Calculated properties

TaVN₂ (P6̄), under uniaxial strain of +1.5% in the [11̄00] direction, other dimensions fixed by r²SCAN -> energy relative to the unstrained cell 3.575 meV/atom, uniaxial stress, positive in tension 7.511 GPa
SnSi₂O₆ (C2), uniaxially strained by -1.5% along [100] by PBEsol -> energy relative to the unstrained cell 0.368 meV/atom, uniaxial stress, positive in tension -0.577 GPa
Ba₂NdSbO₆ (R3̄), uniaxially strained by -2.4% along [0001] by CHGNet 0.3.0 (machine-learned potential) -> energy relative to the unstrained cell 3.329 meV/atom, uniaxial stress, positive in tension -2.635 GPa
Ga₄PAs₂Sb (Pm), (100) plane strained biaxially by -1.5% by GFN1-xTB (tight binding) -> energy relative to the unstrained cell 4.363 meV/atom, mean in-plane stress, positive in tension -1.931 GPa
rock-salt PbTe, under uniaxial strain of +1.5% in the [111] direction, other dimensions fixed by CHGNet 0.3.0 (machine-learned potential) -> energy relative to the unstrained cell 1.026 meV/atom, uniaxial stress, positive in tension 0.610 GPa
Sr₂CdAlBi₄ (I4̄m2), (001) plane strained biaxially by -3% by CHGNet 0.3.0 (machine-learned potential) (remark: doubtful: it relaxed to a cell whose proportions differ from the given one's by over 8%) -> energy relative to the unstrained cell 8.503 meV/atom, mean in-plane stress, positive in tension -1.597 GPa
NbSiC₂ (P3m1), (0001) plane strained biaxially by -0.8% by PET-OMat-S (machine-learned potential) -> energy relative to the unstrained cell 1.838 meV/atom, mean in-plane stress, positive in tension -2.880 GPa
Pt₂PdNiSi₄ (Pm), +1.5% (001) biaxial strain, out-of-plane dimension fixed by MACE-MPA-0 (machine-learned potential) -> energy relative to the unstrained cell 6.921 meV/atom, mean in-plane stress, positive in tension 4.922 GPa